Simulation summary

At the r2SCAN level, the BaMg3(110) surface [Fm-3m, cubic] (11.0 Å slab) shows a surface energy per unit area of 0.48 J m-2.
According to r2SCAN, the Au3Sn2Sb(110) surface [C2/c, monoclinic] (13.1 Å slab) has a surface energy per unit area of 0.68 J m-2.
At the MEAM (force field) level, the (0001) surface of Cr3Fe [R-3m] (5.6 Å film) shows a surface energy per unit area of 2.36 J m-2.
According to PET-OMat-S+D3(BJ) (machine-learned potential), the CsYHgSe3(110) surface [Cmcm, orthorhombic] (4.1 Å slab) has a surface energy per unit area of 0.56 J m-2.